Calculated properties

Crystal	Symmetry	System	Method	Reflectivity R(λ = 589 nm) [%]	RI at 589 nm	Im(ñ) at 589 nm	RI at 193 nm	Im(ñ) at 193 nm
CaTiSe3	Pm-3m	-	PBEsol	61.91	1.646	3.207	2.054	1.656
antiperovskite Yb3AlC	Pm-3m	on the lattice of Yb3InC	r²SCAN	59.63	1.028	2.464	0.872	1.173